Formula; Symmetry; Case; Functional; Remark; Result
Sr4V2O7; No. 64; -; PBE+U; -; "lattice constant a 13.09 Å; unit-cell parameter b 5.576 Å; cell length c 10.69 Å"
AlBN2; No. 26; +3% axial strain in the [100] direction; GW (G0W0 from PBE); -; computed VBM–CBM gap 5.9 eV
SnTiC2; R-3m; -; DFT (PBE); doubtful: it includes the strain energy of another functional's geometry; E_f 0.5 eV atom⁻¹
MgCdBr4; -; sheet; r2SCAN meta-GGA; without LO-TO splitting; top zone-centre optical mode 278 cm-1
TaNb3As2Bi2; No. 8; -; DFT (PBE); -; D(E) averaged from about 0.2 eV below to about 0.2 eV above EF 0.303 states/eV per atom
TiSO5; No. 62; +1.6% (001) biaxial strain; DFT (PBEsol); -; "first-shell S bond distance (max.) 1.486 Å; strain perpendicular to the (001) plane -1.506 %"
Fe4CoPt3; No. 139; +1.2% (001) biaxial strain; EAM (force field); -; V/N 12 Å^3/atom
NdMn2In9; Cmmm; -; DFT (PBE); -; "lattice constant a 9.754 Å; unit-cell parameter b 16.71 Å; cell length c 3.504 Å"
SiZrTa2O8; P-4m2; -; DFT (PBE); -; V/N 11 Å^3/atom
Sr2Y2CP2; P-6m2; +1.5% uniaxial strain along [1-100]; r2SCAN meta-GGA; -; D(E) averaged from about 0.2 eV below to about 0.2 eV above EF 0.119 states/eV per atom
Cu6FeGeS8; F-43m; at 10 GPa; DFT-LDA; doubtful; maximum local spin moment 0.578 μ_B
Mg3Pb3Zn2S8; No. 12; -; DFT (PBE); -; computed smallest valence-to-conduction band gap at the same k-point 1.415 eV
TlNiSb2; No. 115; with the lattice vectors of TlAlSb2; vdW-DF-cx; -; compression modulus 17 GPa
YAlTaNbO8; P2; -; MACE-MPA-0 (machine-learned potential); without LO-TO splitting; top zone-centre optical mode 783 cm-1
TaNbS5; No. 38; -; SevenNet-l3i5 (machine-learned potential); doubtful: it relaxed to a cell whose proportions differ from the given one's by over 8%; V/N 25 Å^3/atom
NiCu2Al5; No. 25; -; DFT (PBEsol); -; D(E) averaged from about 0.2 eV below to about 0.2 eV above EF 0.384 states/eV per atom
Mg4SSe2Te; No. 6; -; DFT (PBE); -; V/N 28 Å^3/atom
Hf3WC4; No. 166; -1.2% (11-20) biaxial strain; DFT (PBE); -; "D(E) averaged from about 0.2 eV below to about 0.2 eV above EF 0.216 states/eV per atom; strain-induced change in total energy 6.601 meV/atom; average in-plane stress (σxx + σyy)/2 (tensile > 0) -7.457 GPa"
BeReN2; No. 194; -; MACE-MPA-0 (machine-learned potential); -; V/N 8 Å^3/atom
Ge5SnN8; R-3m; -; DFT (PBE); doubtful: it includes the strain energy of another functional's geometry; E_f 0.2 eV atom⁻¹
MnNi2TiO6; R3; -; PET-OMat-S (machine-learned potential); -; compression modulus 174 GPa
rhombohedral perovskite HgTiO3; No. 167; -; PBE0; -; computed smallest valence-to-conduction band gap at the same k-point 3.620 eV
Cd4HgS2Te3; No. 8; -; rSCAN; doubtful: it includes the strain energy of another functional's geometry; E_f -0.5 eV atom⁻¹
PtSiCSn; No. 156; -; DFT (PBE); doubtful: it includes the strain energy of another functional's geometry; E_f 0.2 eV atom⁻¹